DFT results

| crystal | symmetry | functional | cell volume per atom [Å3/atom] |
|---|---|---|---|
| orthorhombic FeIrSi | Pnma | r2SCAN | 14 |
| tetragonal LiCoTe | P4/nmm | r2SCAN | 18 |
| triclinic In₃WO₆ | P1̄ | HSE06 | 12 |
| orthorhombic Ag₂Nb₂S₅ | Pmc2₁ | r²SCAN+rVV10 | 19 |
| orthorhombic SrAgAuGe | Imm2 | r2SCAN | 22 |
| LaRuF7 | P21/c | r²SCAN+rVV10 | 14 |
| hexagonal Nb₃V₂N₆ | P6₃/mcm | r2SCAN | 10 |
| monoclinic CrRhSn₂ | P2₁ | r2SCAN | 18 |
| Ba2SnMo2N4 | P1 | r2SCAN | 21 |
| monoclinic CoGeNS₂ | C2/m | r²SCAN+rVV10 | 14 |
| La2FeTe4 | C2 | r²SCAN+rVV10 | 32 |
| ZrC2N4 | R3c | r²SCAN+rVV10 | 9 |